| Crystal | Space group | Functional | Result |
|---|---|---|---|
| Y(OH)Se | P21/m | r2SCAN meta-GGA | nearest neighbours (O–H) 0.97 Å; nearest neighbours (Y–O) 2.34 Å; nearest neighbours (H–Se) 2.80 Å |
| trigonal Ca2Ba7 | P-31m | r2SCAN meta-GGA | nearest neighbours (Ba–Ca) 4.32 Å; nearest neighbours (Ba–Ba) 4.35 Å |